Computed values

harmonic transition-state theory on rev-vdW-DF2 predicts that Ir(CH₂CHCH₂)(CO)₃* → Ir(CH₂CHCH)(CO)₃* + H* on Ir(111) precovered with 7.4 O/nm² (slab area 1.61 × 10⁻¹⁴ cm² per cell) (remark: this method missed its lab check on clean surfaces' barriers; a ligand is bound by another atom than usual; an adsorbed state may be short-lived; the barrier may be far too high, as the path may not begin at the reactant's lowest pose; may be too fast, as any rise to the separated fragments isn't counted) has a log10 of the forward rate coefficient in s⁻¹ at 200 °C of 0.6, a log10 of the forward rate coefficient in s⁻¹ at 300 °C of 2.8 and a log10 of the forward rate coefficient in s⁻¹ at 400 °C of 4.4.
HSE06 gives the C_{O}–La_{Hf} complex in m-HfO₂ (3-coordinate O site, mean O–Hf bond length 2.08 Å, spin-only moments 1 μB (charge +2) and 2 μB (charge +1), charge +1 in a higher-lying local minimum) (remark: it has rearranged away from the named sites; one charge is never the lowest (negative U); the host also self-traps holes; such barriers missed their lab check, and real ones can be far lower) a Marcus activation energy for hole capture by the defect in charge state +1 of 2.06 eV.
ωB97M-V/SMD//B3LYP-D4 with 12 explicit outer waters gives [Cu(C₁₀H₁₃N₂O₈)]⁻ dissolved in water (octahedral, doublet, ligand bound by 2 amine N and 4 carboxyl O, protonated at carboxyl O; ligand, in any protonation state: ethylenediaminetetraacetate) an intrinsic atomic orbital charge summed over the explicit outer waters of -0.39 e.
ωB97M-V/SMD//B3LYP-D4 with no outer waters predicts that [TiF(OH)₂(H₂O)₃] in aqueous solution (octahedral, S = 1/2) has a highest occupied orbital eigenvalue εH of -7.588 eV, a LUMO energy (may be a diffuse state) of 0.562 eV, an implicit solvation energy of -160.9 kJ/mol and a total dipole μ_tot of 7.40 D.
r²SCAN molecular dynamics gives one impact of a neutral 35 eV Ar atom on GaN(0001) with θ(Cl) = 3/4 ML, 1 ML being one per top Ga (normal incidence, impact parameters 1.42 Å to Cl (1.8 Å above the surface) and 0.16 Å to Ga (0.1 Å below), slab at 0 K, depth measured from the topmost host atom, positive inward) (remark: the total energy wasn't well conserved; one trajectory, not a mean) a ΔE_pot at 1 fs of -0.02 eV, a ΔE_pot at 6 fs of 0.07 eV, a ΔE_pot at 11 fs of 0.84 eV, a ΔE_pot at 16.2 fs of 4.04 eV, a ΔE_pot at 21.7 fs of 8.69 eV and a ΔE_pot at 28 fs of 7.54 eV.
RPBE predicts that Mg diffusion along the Σ11 (113)[1-10] symmetric tilt grain boundary in fcc Rh (remark: the same calculation in r2SCAN missed its lab check) has a segregation energy relative to the most stable site in bulk Rh (negative = favourable) of -0.21 eV.
r2SCAN gives a near-interface Ga vacancy, SiO₂ on the polar faces of Al₀.₂₅Ga₀.₇₅N (5.8 Å into the Al₀.₂₅Ga₀.₇₅N from interface 1, the metal face, (0001), of Al₀.₂₅Ga₀.₇₅N against SiO₂, site bonded to 4 N) (remark: one site in one model; a broken-symmetry spin state; the same calculation in HSE06 missed its lab check) an effective U for charge state 0 of 0.42 eV.
r²SCAN ΔSCF on r²SCAN+rVV10 geometries gives a Co atom (in C12H10Co2O6; bonded to 5 C and Co, and to Al of the surface; one of 2 alike) of reacted dicobalt hexacarbonyl tert-butylacetylene (rearranged) on adsorbate-free Al(111) (adsorption density 0.91 nm⁻²) (remark: not checked against measurements; other products may be lower; less sure for a transition metal in a compound) a core-level Co 2p3/2 binding-energy shift (relative to Co bonded to 5 C and Co in gaseous CCTBA, after adding the adsorbate-free surface's work function) of -2.67 eV, an initial-state part of the Co 2p3/2 shift (relative to Co bonded to 5 C and Co in gaseous CCTBA, after adding the adsorbate-free surface's work function) of -0.54 eV and a final-state (screening) part of the Co 2p3/2 shift (relative to Co bonded to 5 C and Co in gaseous CCTBA, after adding the adsorbate-free surface's work function) of -2.13 eV.
PBEsol gives a single Au adatom on bare monoclinic ZrO2(-111) (remark: the same calculation in r2SCAN+rVV10 missed its lab check on barriers) an adatom migration barrier for hopping in the most favorable direction of 0.327 eV and an adatom migration barrier for hopping in the second most favorable direction of 0.446 eV.
r2SCAN gives an In atom (bonded to 4 O; 3.08 Å from the defect) at an O vacancy (charge 0; the missing O was bonded to 2 In and 1 Ga; nearest metals In at 1.6 Å, Ga at 1.7 Å, In at 2.2 Å, In at 3.1 Å and Zn at 3.5 Å) in In-Ga-Zn oxide (amorphous, 3:1:1 metal atomic ratio) (remark: such values missed their lab check, which had only other elements; a learned potential made the glass) an indium-115 quadrupolar coupling C_Q of 204 MHz and an electric field gradient asymmetry parameter of 0.26.
r²SCAN + T-matrix and Boltzmann transport gives Ca_{C} in 4H-SiC (space group P6₃mc, No. 186) (4H, h-site C, charge +3, 1 unpaired electron, Ca off-site, no free-carrier scattering, direction-averaged) (remark: this method missed its lab check on dopants that give free carriers; the defect's scattering is probably a little low; leaves out scattering by the defect's spin or reorientation; may not be converged in the phonon mesh; rough, as it's largely extrapolated to long waves; rough, as its electronic state depends on the k-points) a lattice thermal conductivity κL (300 K, 1e21 defects/cm³) of 47.4 W/m-K.
r2SCAN predicts that K diffusion by exchange with a vacancy in NiAl (space group Pm-3m, No. 221) (substitutional on the Ni site, paired with V_Ni) has a Q_Bader(K), lowest-energy state of 0.38 e, a μ(K) in the lowest-energy state of 0 μ_B, a ΔV_rel (ground state) of 15.9 Å3, a nearest potassium-aluminum separation in the lowest-energy state of 2.66 Å and a nearest potassium-nickel separation in the lowest-energy state of 2.82 Å.
r2SCAN gives an O atom (bonded to 1 In and 2 Ga; 2.04 Å from the defect) at an O vacancy (charge +2; the missing O was bonded to 2 In and 1 Ga; nearest metals In at 2.1 Å, In at 2.7 Å, Ga at 3.0 Å, Ga at 3.0 Å and Ga at 3.2 Å) in amorphous In-Ga mixed oxide with a molar In-to-Ga ratio of 1:1 (remark: such values missed their lab check; a learned potential made the glass; includes a lasting rearrangement of the glass) a ¹⁷O NMR quadrupolar coupling parameter C_Q of -5.16 MHz and an electric field gradient asymmetry parameter of 0.86.
HSE06-D3(BJ)//r²SCAN+rVV10 predicts that the reaction CH3* + H* → CH4(g) (recombinative desorption) at two top atoms that face each other across a trough (Si-CH3 and Ge-H) on (110)-oriented Si with an otherwise H-saturated surface (simulation box cross-sectional area: 1.25 nm2) (remark: its k-points omit Γ, so the gap may be too wide) has a vacuum-referenced LUMO level of the slab after the step and desorption of any gaseous product of -3.82 eV.
HSE06 on r²SCAN geometries predicts that an O atom (bonded to 1 In and 2 Ga at 1.86 to 2.22 Å) in amorphous In-Ga mixed oxide with a molar In-to-Ga ratio of 2:1 (quenched structure 8, no defects) (remark: such values missed their lab check; a learned potential made the glass) has a ¹⁷O NMR quadrupolar coupling parameter C_Q of 5.17 MHz.
rev-vdW-DF2 predicts that detachment of CH₃N(CH₂)CH₂CH(CH₃)O from the Ni adatom of Ni(CH₃N(CH₂)CH₂CH(CH₃)O)* on Ni(111), with CH₃N(CH₂)CH₂CH(CH₃)O remaining on the surface (remark: DFT didn't follow the whole path) has a Ni–C distance in the transition state, breaking bond of 2.46 Å, a transition-state imaginary-mode wavenumber with immobile slab atoms, sign dropped of 58 cm^-1, a net atomic Bader charges summed over the adsorbate in the transition state of -0.62 e and a ZPE correction to the forward barrier of -0.03 eV.